| Formula | Space group | Case | Theory | Remark | Substitution energy [eV] |
|---|---|---|---|---|---|
| HfZrZn4 | F-43m | Al substituting for Zn, 1 in 16 | HSE | - | -0.67 |
| Pt<sub>2</sub>Te<sub>3</sub> | C2/m | substitutional W impurity at the Pt site (next to 3 Pt and 3 Te), 1/12 substitution | r²SCAN | doubtful: it includes the strain energy of another functional's geometry | 1.95 |
| K<sub>2</sub>Pb<sub>2</sub>O<sub>3</sub> | I2<sub>1</sub>3 | substitutional Bi impurity at the Pb site, 1/8 substitution | r²SCAN | - | 1.28 |
| rock-salt tantalum carbide | Fm-3m | substitutional Si impurity at the C site, 1/27 substitution | r²SCAN | - | 3.98 |
| Sr<sub>2</sub>MgGa<sub>3</sub>Al<sub>4</sub> | C222 | substitutional Si impurity at the Ga site (5-fold site), 1/9 substitution | HSE | - | 0.40 |
| K2Sc2Bi2Se | I4/mmm | Cl substituting for Se, 1 in 5 | r²SCAN | - | 0.03 |
| TaW<sub>3</sub>S<sub>6</sub>Se<sub>2</sub> | Pmm2 | substitutional Cl impurity at the Se site, 1/4 substitution | OFR2 | doubtful: it includes the strain energy of another functional's geometry | -0.69 |
| Hf<sub>4</sub>RhZn | P4/mmm | substitutional Nb impurity at the Hf site (13-fold site), 1/16 substitution | rev-vdW-DF2 | doubtful: it includes the strain energy of another functional's geometry | 0.64 |
| calcium orthovanadate | C2/m | substitutional Nb impurity at the vanadium site, 1/8 substitution | GGA-PBEsol | - | -0.13 |
| zinc-blende aluminum nitride | - | substitutional Sb impurity at the Al site, 1/27 substitution | MACE-MPA-0 (machine-learned potential) | - | 5.42 |
| Mn<sub>3</sub>Co<sub>4</sub>Al | I4/mmm | substitutional Ga impurity at the Al site, 1/4 substitution | MACE-MPA-0 (machine-learned potential) | - | 0.47 |
| Ag<sub>2</sub>Al<sub>2</sub>STe<sub>3</sub> | C2 | substitutional As impurity at the S site, 1/4 substitution | HSE | - | 1.99 |
| Cu3PS4 | I-42m | Ge substituting for P, 1 in 4 | DFT-LDA | doubtful: it includes the strain energy of another functional's geometry | -0.25 |
| beta-indium sulfide | - | substitutional Ga impurity at the In site (site 1 of 3), 1/16 substitution | vdW-DF2 | doubtful: it includes the strain energy of another functional's geometry | 0.18 |
| VCrB<sub>2</sub> | Amm2 | substitutional Mo impurity at the vanadium site, 1/7 substitution | r²SCAN+SOC | - | 1.08 |
| Pb<sub>2</sub>STe | Pmc2<sub>1</sub> | substitutional Ga impurity at the Pb site (6-fold site), 1/16 substitution | HSE | - | 0.61 |
| W | Pm-3n | V substituting for W (12-fold site), 1 in 32 | r²SCAN | doubtful: it includes the strain energy of another functional's geometry | -0.13 |
| CsCdInP2 | C2/m | Si substituting for P (3-fold site), 1 in 12 | PBEsol+D3(BJ) | doubtful: it includes the strain energy of another functional's geometry | 1.72 |
| β1-Cu<sub>3</sub>Al | Fm-3m | substitutional Ga impurity at the Al site, 1/8 substitution | r²SCAN+SOC | - | 0.40 |
| kesterite Cu2ZnGeS4 | I-4 | Ru substituting for Zn, 1 in 4 | DFT-LDA | doubtful: it includes the strain energy of another functional's geometry | 2.72 |
| Sc<sub>2</sub>RuAgC | P4/mmm | substitutional B impurity at the C site, 1/6 substitution | r²SCAN+rVV10 | - | 1.07 |
| Nb<sub>3</sub>Al<sub>2</sub>C | P4<sub>1</sub>32 | substitutional Se impurity at the C site, 1/4 substitution | PET-MAD-S 1.6 (machine-learned potential) | - | 1.44 |
| Ti10Sn7 | P-31m | Mo substituting for Ti (14-fold site), 1 in 20 | HSE | - | 0.62 |
| Ti<sub>2</sub>Ru<sub>5</sub>Al<sub>3</sub> | P-1 | substitutional Cd impurity at the Al site (site 1 of 2), 1/9 substitution | r²SCAN | - | 2.96 |